Computed values

[r2SCAN on HSE06 geometries] m-HfO₂, Lu-Zr pair (Lu(Hf)–Zr(Hf)), charge 0, spin 1/2, about C1 symmetry, nucleus: Hf with 7 O at 2.04 to 2.21 Å, 2.21 Å from the atom with the most spin (remark: the isotropic part lacks core polarization): ¹⁷⁷Hf Fermi contact hyperfine interaction = -13.6 MHz, axial part (A∥ − A_iso)/2 of the ¹⁷⁷Hf hyperfine tensor = -0.57 MHz